DFT results

| formula | space group | system | theory | remark | result |
|---|---|---|---|---|---|
| Ba2NiAgN | P4/mmm | - | HSE06 | without LO-TO splitting | top optical phonon 684 cm-1 |
| AlCu3 | R-3m | - | r2SCAN | - | theoretical band gap 0.00 eV |
| HfZrRh2Sb2 | R3m | - | PBEsol | - | energy of formation -1.00 eV/atom |
| PbCdSn2Se4 | Pmmm | +2.25% shear, axes [100] and [010] | sX-LDA | - | theoretical band gap 0.00 eV |